Simulation summary

Crystal & Symmetry & System & Theory & Remark & Result \\
\hline
rock-salt CdO & - & +1% biaxial strain in the (001) plane & GGA-PBEsol & - & density of states within about 0.2 eV of the Fermi level 0.205 states/eV per atom; mean Fermi velocity 2.259 10⁵ m/s; energy relative to the unstrained cell 1.577 meV/atom; mean in-plane stress, positive in tension 1.901 GPa \\
bcc Cr & - & +6.75% shear strain between [001] and [110] & BLYP & - & density of states within about 0.2 eV of the Fermi level 0.758 states/eV per atom; mean Fermi velocity 5.091 10⁵ m/s; energy relative to the unstrained cell 13.12 meV/atom; shear stress 5.852 GPa \\
HfAuGa & P-62m, No. 189 & on the lattice of HfRhGa & LDA (VWN) & - & density of states within about 0.2 eV of the Fermi level 0.568 states/eV per atom \\
A15 Cr3Rh & - & +1% biaxial strain in the (001) plane, other dimensions held & r²SCAN-L & - & density of states within about 0.2 eV of the Fermi level 1.696 states/eV per atom; energy relative to the unstrained cell 4.442 meV/atom; mean in-plane stress, positive in tension 5.834 GPa \\
SrPd2GeP & I4mm & - & MS0 & - & density of states within about 0.2 eV of the Fermi level 0.435 states/eV per atom \\
Ca2Cd3Cu2 & C2/m, No. 12 & - & BLYP & - & density of states within about 0.2 eV of the Fermi level 0.455 states/eV per atom \\
Mg5RhCu & P4/mmm, No. 123 & on the lattice of Mg5RhAg & TM & - & density of states within about 0.2 eV of the Fermi level 0.434 states/eV per atom \\
Zr6AlSnC2 & Fm-3m & on the lattice of Ti6AlSnC2 & r²SCAN & - & density of states within about 0.2 eV of the Fermi level 0.349 states/eV per atom \\
Pt2Cu2Zn & R-3m, No. 166 & - & HSE & - & density of states within about 0.2 eV of the Fermi level 0.303 states/eV per atom \\
VHfTaTe6 & R3, No. 146 & - & v2-sregTM & - & density of states within about 0.2 eV of the Fermi level 0.460 states/eV per atom; spin polarisation near the Fermi level 22.77 %; largest spin moment on one atom 1.744 μB \\
Cs2TcF6 & P-3m1, No. 164 & - & GGA-PBEsol & doubtful: the average over energy may be far from the value at the Fermi level itself, and can even change the other way & density of states within about 0.2 eV of the Fermi level 1.816 states/eV per atom \\
WRh4 & I4/m, No. 87 & - & vdW-DF-C09 & - & density of states within about 0.2 eV of the Fermi level 1.198 states/eV per atom \\
V7Mo2 & C2/m, No. 12 & +0.75% biaxial strain in the (100) plane & r²SCAN & - & density of states within about 0.2 eV of the Fermi level 1.307 states/eV per atom; energy relative to the unstrained cell 1.566 meV/atom; mean in-plane stress, positive in tension 2.427 GPa \\
Hf4NiGaN2 & P-6m2, No. 187 & - & WC & - & density of states within about 0.2 eV of the Fermi level 0.598 states/eV per atom \\
PbGe3 & P-4m2, No. 115 & +0.5% biaxial strain in the (110) plane & BLYP & - & density of states within about 0.2 eV of the Fermi level 0.201 states/eV per atom; mean Fermi velocity 5.781 10⁵ m/s; energy relative to the unstrained cell 0.286 meV/atom; mean in-plane stress, positive in tension 0.273 GPa \\
RuCoNi2 & Imm2 & - & MVS & - & density of states within about 0.2 eV of the Fermi level 0.949 states/eV per atom; mean Fermi velocity 2.964 10⁵ m/s; spin polarisation near the Fermi level -54.35 %; largest spin moment on one atom 1.903 μB \\